First-principles data

## B2 nickel monoaluminide, +4.5% shear, axes [001] and [110]
PET-OMAD-S (machine-learned potential) results
remark: without LO-TO splitting
ω_max(Γ): 331 cm-1

## ferruccite (sodium tetrafluoroborate), P = 1.5 GPa
PBE0 results
theoretical E_g: 11.32 eV